DFT results

formula	case	theory	result
gas-phase reaction WO₂Cl₂ + CH₃CH(CH₃)OH → WO₂(CH₃CH(CH₃)O)Cl + HCl	-	ωB97X-D3(BJ)	length of the newly formed W–O bond in the first product 1.85 Å; Mayer bond order between the newly bonded W and O atoms in the first product 1.11; q_W (Hirshfeld, product 1) 0.82 e; r_H–Cl (new bond in product 2) 1.28 Å; BO_Mayer(H–Cl) of the new bond in product 2 0.99
hydrolysis TS of the W-O bond in the WO₃ cluster model WO₂(OH)-OWO₂OH, solvated in water	2 further explicit waters, in pure water, hydrolysis; at this point: W-O breaks	B3LYP-D4/C-PCM	W(central)–O(leaving) bond length 2.981 Å; absolute value of the imaginary frequency 43 cm^-1